[r²SCAN+rVV10] layered hexagonal ZnO with its layers held flat and Se on 2.08% of the anion sites, variable-cell relaxation to zero stress, Zn₄₈O₄₇Se supercell (remark: the same calculation in HSE06 missed its lab check): calculated bandgap (counting any defect levels) = 1.10 eV
[HSE06 on r²SCAN+rVV10 geometries] Hf₀.₅Zr₀.₅O₂ with the monoclinic P21/c structure, Cr acceptors on 12.5% of the cation sublattice, O-site vacancies (3.12%) providing charge compensation, zero external stress, random alloy modelled by one Hf₁₄Zr₁₄Cr₄O₆₂ SQS (remark: not checked against measurements): calculated bandgap (counting any defect levels) = 3.88 eV
[HSE06 on r²SCAN+rVV10 geometries] polar Pca2₁ Hf₀.₅Zr₀.₅O₂ containing Ba on 6.25% of cation sites together with compensating O-site vacancies on 3.12% of O sites, (111) film, -2% biaxial strain, one Hf₁₅Zr₁₅Ba₂O₆₂ SQS, lowest-barrier unconstrained switching path found, 32 f.u.: calculated bandgap (at the transition state) = 5.51 eV
[HSE06 on r²SCAN+rVV10 geometries] Ti-doped orthorhombic Pbcn Hf₀.₅Zr₀.₅O₂ with 12.5% of cation sites doped, epitaxially strained to the (001) plane of the polar phase at 0% biaxial strain, in its own lowest-energy orientation, single Hf₁₄Zr₁₄Ti₄O₆₄ SQS (remark: not checked against measurements): calculated bandgap (counting any defect levels) = 4.93 eV
[HSE06 on r²SCAN+rVV10 geometries] Ba-site-substituted BaTiO₃ in the perovskite structure (1 Zn per 8 f.u.), sp. gr. P4mm, zero applied stress (remark: not checked against measurements): calculated bandgap = 3.30 eV
[HSE06 on r²SCAN+rVV10 geometries] wurtzite GaN with 16.7% Mg and 16.7% Zr on the cation sublattice, (0001) film, 0% biaxial strain, one Ga₃₂Mg₈Zr₈N₄₈ SQS, lowest-barrier unconstrained switching path found, 48 f.u.: calculated bandgap (at the transition state) = 2.66 eV
[HSE06 on r²SCAN+rVV10 geometries] polar Pca2₁ ZrO₂ containing Be on 3.12% of cation sites together with compensating O-site vacancies on 1.56% of O sites, (111) film, +2% biaxial strain, one Zr₃₁BeO₆₃ SQS, lowest-barrier unconstrained switching path found, 32 f.u.: calculated bandgap (at the transition state) = 5.36 eV
[HSE06 on r²SCAN+rVV10 geometries] polar Pca2₁ Hf₀.₅Zr₀.₅O₂ containing Y on 12.5% of cation sites together with compensating O-site vacancies on 3.12% of O sites, epitaxially strained to the (001) plane of the polar phase at 0% biaxial strain, in its own lowest-energy orientation, single Hf₁₄Zr₁₄Y₄O₆₂ SQS (remark: not checked against measurements): calculated bandgap (counting any defect levels) = 5.33 eV
[HSE06 on r²SCAN+rVV10 geometries] La/V-codoped HfO₂ in the antipolar Pbca phase, 3.12 cation% La and 3.12 cation% V, zero external stress, random alloy modelled by one Hf₃₀LaVO₆₄ SQS (remark: not checked against measurements): calculated bandgap (counting any defect levels) = 3.00 eV
[HSE06 on r²SCAN+rVV10 geometries] Al- and Nb-codoped o-HfO₂ (Pca2₁), Al at 6.25% and Nb at 6.25% of the cation sublattice, epitaxially strained to the (001) plane of the polar phase at +2% biaxial strain, in its own lowest-energy orientation, single Hf₂₈Al₂Nb₂O₆₄ SQS (remark: not checked against measurements): calculated bandgap (counting any defect levels) = 4.76 eV
[HSE06 on r²SCAN+rVV10 geometries] CaTiO₃/CaHfO₃ superlattice (perovskite structure, (111) orientation), fully relaxed P21/c cell, repeat of 3 + 1 cation layers (remark: not checked against measurements): calculated bandgap = 4.25 eV
[r²SCAN+rVV10] tetragonal (P42/nmc) ZrO2 with Lu on 6.25% of the cation sites and compensating vacancies on 1.56% of the O sites, clamped to the polar phase's (001) plane at 0% biaxial strain, in its own lowest orientation, one quasi-random Zr30Lu2O63 cell (remark: not checked against measurements): calculated bandgap (counting any defect levels) = 4.36 eV